First-principles data

At the DFT (r2SCAN) level, ZrTi2Zn (space group P4/mmm) shows a mean Bader charge (Zr) of 0.53 e, a mean Bader charge (Ti) of 0.50 e and a mean Bader charge (Zn) of -1.53 e.
At the DFT (r2SCAN) level, orthorhombic YTa2CrC4 (space group Cmcm, No. 63) shows an elastic constant (C44) of 65.8 GPa, an elastic constant (C55) of 136 GPa and an elastic constant (C66) of 158 GPa.
According to r2SCAN+rVV10, rhombohedral In4Br7 (space group R-3m, No. 166) has a mean Bader charge (In) of 1.03 e and a mean Bader charge (Br) of -0.59 e.
At the DFT (r2SCAN) level, CrAl14 (space group P42/mnm) shows a net moment of 0.00 μB per atom.
According to DFT (r2SCAN), TiPd8Sn2 (space group C2/m) has a colour CIELAB (L*) of 84, a colour CIELAB (a*) of -1, a colour CIELAB (b*) of 5 and a colour CIELAB (C*) of 5.
According to DFT (r2SCAN), tetragonal FePd14Al (space group P4/mmm, No. 123) has a net moment of 0.40 μB per atom.
According to DFT (r2SCAN), monoclinic La6Ag2N (space group P2_1/c, No. 14) has a volume of 30.2 Å³ per atom.
At the r2SCAN+rVV10 level, tetragonal Cs2ReI2Br4 (space group I4/mmm, No. 139) shows an electrons per atom (filled shells, Cs 5p) of 6.0, a band centre from the valence band top (filled shells, Cs 5p) of -7.18 eV, an electrons per atom (filled shells, Re 5d) of 5.3, a band centre from the valence band top (filled shells, Re 5d) of -2.62 eV, an electrons per atom (filled shells, I 5p) of 5.4 and a band centre from the valence band top (filled shells, I 5p) of -1.41 eV.
According to r2SCAN shifted to the HSE06 gap, triclinic Sr4Bi3F17 (space group P1, No. 1) has a refractive index at long wavelengths of 1.67, an electronic permittivity of 2.78, a refractive index at 589 nm of 1.69, a birefringence at long wavelengths of 0.004, a birefringence at 589 nm of 0.004 and a Abbe number of 51.
According to DFT (r2SCAN), RbGdO2 (space group R-3m) has a gap slope with pressure of -5.8 meV/GPa, a calculated gap slope with log volume of 0.47 eV, a calculated least direct gap slope with log volume of 0.52 eV, a log moment slope with log volume of 0.01 and a hydrostatic bulk modulus of 82.4 GPa.
According to r2SCAN+rVV10, monoclinic RbAg2Br2Cl (space group P2_1/m, No. 11) has a nearest neighbours (Ag–Cl) of 2.61 Å, a nearest neighbours (Ag–Br) of 2.64 Å and a nearest neighbours (Rb–Cl) of 3.35 Å.
According to DFT (r2SCAN), orthorhombic Fe2NiAl (space group Immm, No. 71) has an absorption of a small sphere in water (400 to 700 nm) of 20 μm²/μm³ and an absorption of a small sphere in water (700 to 1350 nm) of 5.4 μm²/μm³.
At the DFT (r2SCAN) level, orthorhombic LaPd (space group Pnma, No. 62) shows a states at the Fermi level of 0.64 per eV per atom.
According to DFT (r2SCAN), rhombohedral TlAg2AlF6 (space group R-3, No. 148) has a nearest neighbours (Al–F) of 1.81 Å, a nearest neighbours (Ag–F) of 2.34 Å and a nearest neighbours (Tl–F) of 2.71 Å.
At the DFT (r2SCAN) level, orthorhombic FeCu6Zn5 (space group Cmmm, No. 65) shows a volume of 12.4 Å³ per atom.
At the DFT (r2SCAN) level, Mn2GaAl (space group Pmmm) shows an interband ε2 (0.5 eV) of 45, an interband ε2 (0.75 eV) of 43, an interband ε2 (1 eV) of 35, an interband ε2 (1.25 eV) of 29, an interband ε2 (1.5 eV) of 21 and an interband ε2 (2 eV) of 16.